Computed values

Q: What does DFT-HSE06 give for a neutral Ge_Cu center (site 2 of 3) in La2AgCu4Ge3 [No. 115] (30-atom cell, from the pure elements) (remark: doubtful: it includes the strain energy of another functional's geometry)?
A: The formation energy is 0.70 eV.

Task: estimate the r²SCAN+rVV10 result for a neutral I vacancy (next to 1 In and 5 Tl) in Tl3In2I5 [C2/m] (30-atom cell, from the pure elements) (remark: doubtful).
Answer: formation energy 3.07 eV

Q: What does DFT-PBEsol give for a neutral Ge-on-S antisite (site 1 of 2) in Ge4S2SeTe [R3m] (32-atom cell, from the pure elements) (remark: doubtful: it relaxed to a cell whose proportions differ from the given one's by over 8%)?
A: The formation energy is 1.47 eV.

Q: What does HSE06+D3(BJ) give for a neutral F_i center in KSnFBr2 [No. 11] (30-atom cell, from the pure elements) (remark: doubtful: it includes the strain energy of another functional's geometry)?
A: The formation energy is -1.53 eV.